| compound | space group | theory | net magnetic moment μ [μB/atom] |
|---|---|---|---|
| NiFe5O8 | C2/m | r²SCAN+U | 0.43 |
| VRu3H3 | P3m1 | DFT-r2SCAN | 0.00 |